crystal; symmetry; functional; calculated E_gap [eV]
KFeMo2O8; P-3m1; HSE06; 3.89